Calculations on SrCu2O2 in I41/amd (+1.5% biaxial strain in the (001) plane) with DFT-PBEsol yield an E_strain of 1.613 meV/atom and an avg. in-plane stress (+ = tension) of 1.365 GPa.
Calculations on monoclinic Bi₄SOSe₂Cl₄ in #8 (under uniaxial strain of +4.5% in the [001] direction) with DFT (LDA) yield an E_strain of 4.353 meV/atom and an applied uniaxial stress (σ > 0 for tension) of 1.256 GPa.
With DFT-r2SCAN, we obtain for cubic TiZn₆O₈ in #225 (under uniaxial strain of +1.5% in the [111] direction) an E_strain of 1.428 meV/atom and an applied uniaxial stress (σ > 0 for tension) of 2.956 GPa.
With DFT (LDA), we obtain for triclinic AlGaHgS₃Se in #1 ((010) in-plane biaxial strain of -1%) an E_strain of 1.239 meV/atom and an avg. in-plane stress (+ = tension) of -0.845 GPa.
With r2SCAN+D3(BJ), we obtain for AgNCO in P21/m (+2% biaxial strain in the (001) plane, other dimensions held) an E_strain of 1.595 meV/atom and an avg. in-plane stress (+ = tension) of 0.845 GPa.
Calculations on trigonal Mg₅BaP₄ in #164 (under uniaxial strain of +1.5% in the [11̄00] direction) with vdW-DF2 yield an E_strain of 0.393 meV/atom and an applied uniaxial stress (σ > 0 for tension) of 0.457 GPa.
Calculations on K2NiF4-type dicalcium silicate ((100) in-plane biaxial strain of +2%) with rigid-ion Morse (force field) yield an E_strain of 6.063 meV/atom and an avg. in-plane stress (+ = tension) of 4.329 GPa.
Calculations on orthorhombic Ge₃Si in #51 ((010) in-plane biaxial strain of +1.5%) with vdW-DF3-opt2 yield an E_strain of 4.351 meV/atom and an avg. in-plane stress (+ = tension) of 2.137 GPa.
With DFT-r2SCAN, we obtain for wurtzite boron phosphide ((0001) in-plane biaxial strain of -2%) an E_strain of 15.05 meV/atom and an avg. in-plane stress (+ = tension) of -10.58 GPa.
Calculations on β-NbNO ((010) in-plane biaxial strain of +1.5%) with DFT-r2SCAN yield an E_strain of 6.789 meV/atom and an avg. in-plane stress (+ = tension) of 6.672 GPa.
With PET-OMat-S+D3(BJ) (machine-learned potential), we obtain for rhombohedral magnesium telluride in #166 (under uniaxial strain of +2% in the [112̄0] direction) an E_strain of 1.077 meV/atom and an applied uniaxial stress (σ > 0 for tension) of 0.550 GPa.
With GFN1-xTB (tight binding), we obtain for tetragonal In₅As₄Sb in #82 (+2.4% [001]/[110] shear strain) an E_strain of 0.865 meV/atom and a τ of 0.403 GPa.
Calculations on 1T-HfSe2 in P-3m1 (-0.5% uniaxial strain along [0001]) with rev-vdW-DF2 yield an E_strain of 0.106 meV/atom and an applied uniaxial stress (σ > 0 for tension) of -0.205 GPa.
With PET-OMat-S (machine-learned potential), we obtain for rhombohedral SnPb₃Se₃Te in #160 ((0001) in-plane biaxial strain of -2%) an E_strain of 4.116 meV/atom and an avg. in-plane stress (+ = tension) of -1.095 GPa.
Calculations on trigonal silicon carbide in #156 (under uniaxial strain of +3% in the [112̄0] direction) with DFT-r2SCAN yield an E_strain of 13.62 meV/atom and an applied uniaxial stress (σ > 0 for tension) of 13.79 GPa.
With DFT-r2SCAN, we obtain for TlSbTeO6 in P312 (-2% biaxial strain in the (0001) plane) an E_strain of 10.46 meV/atom and an avg. in-plane stress (+ = tension) of -5.087 GPa.
Calculations on CrB-type yttrium monosilicide in #63 (under uniaxial strain of -1.6% in the [100] direction) with PET-OMat-S (machine-learned potential) yield an E_strain of 1.935 meV/atom and an applied uniaxial stress (σ > 0 for tension) of -1.771 GPa.
With DFT-PBEsol, we obtain for cubic TiCu₃LiTe₄ in #215 ((111) in-plane biaxial strain of +1.5%) an E_strain of 1.983 meV/atom and an avg. in-plane stress (+ = tension) of 0.875 GPa.
With DFT-r2SCAN, we obtain for trigonal Zn₄CdTe₅ in #156 ((0001) in-plane biaxial strain of +2%) an E_strain of 6.924 meV/atom and an avg. in-plane stress (+ = tension) of 1.796 GPa.
With DFT-PBEsol, we obtain for tetragonal Ga₂BAs₃ in #119 ((001) in-plane biaxial strain of +1.5%) an E_strain of 3.657 meV/atom and an avg. in-plane stress (+ = tension) of 2.147 GPa.
Calculations on Ge13C in I-4m2 (+1% biaxial strain in the (001) plane) with DFT-HSE06 yield an E_strain of 1.992 meV/atom and an avg. in-plane stress (+ = tension) of 1.486 GPa.
Calculations on orthorhombic CN in #58 ((010) in-plane biaxial strain of +2.4%) with MACE-MPA-0 (machine-learned potential) yield an E_strain of 17.93 meV/atom and an avg. in-plane stress (+ = tension) of 18.57 GPa.
With DFT-r2SCAN, we obtain for m-zirconia (under uniaxial strain of -2.4% in the [010] direction) an E_strain of 4.569 meV/atom and an applied uniaxial stress (σ > 0 for tension) of -5.060 GPa.
With DFT-PBEsol, we obtain for rhombohedral potassium niobate in #160 (+1.5% [112̄0]/[11̄00] shear strain) an E_strain of 0.641 meV/atom and a τ of 1.070 GPa.
With DFT-r2SCAN, we obtain for beta-Y2Si2O7 in C2/m (+1.5% biaxial strain in the (100) plane, other dimensions held) an E_strain of 5.529 meV/atom and an avg. in-plane stress (+ = tension) of 4.425 GPa.
With DFT-PBEsol, we obtain for YAgSSe in Cmm2 (+0.75% uniaxial strain along [010]) an E_strain of 0.342 meV/atom and an applied uniaxial stress (σ > 0 for tension) of 0.659 GPa.
Calculations on dolomite-type BaB₂SnO₆ ((0001) in-plane biaxial strain of -1%) with DFT-PBEsol yield an E_strain of 1.486 meV/atom and an avg. in-plane stress (+ = tension) of -1.841 GPa.
Calculations on tetragonal PbHgSe₂ in #115 ((110) in-plane biaxial strain of +2%) with DFT-PBEsol yield an E_strain of 1.460 meV/atom and an avg. in-plane stress (+ = tension) of 0.342 GPa.
Calculations on tetragonal SnGeO₄ in #119 ((001) in-plane biaxial strain of +1%) with DFT-PBEsol yield an E_strain of 1.600 meV/atom and an avg. in-plane stress (+ = tension) of 2.322 GPa.
Calculations on AlSiCN in P3m1 (+1.2% biaxial strain in the (0001) plane) with DFT-r2SCAN yield an E_strain of 5.082 meV/atom and an avg. in-plane stress (+ = tension) of 6.392 GPa.
With PET-OMat-S (machine-learned potential), we obtain for L12 MnNi3 in Pm-3m (+2% uniaxial strain along [001], other dimensions held) an E_strain of 3.288 meV/atom and an applied uniaxial stress (σ > 0 for tension) of 4.618 GPa.
With DFT-PBEsol, we obtain for cubic PbRhTiLi in #216 (under uniaxial strain of -0.5% in the [001] direction) an E_strain of 0.106 meV/atom and an applied uniaxial stress (σ > 0 for tension) of -0.434 GPa.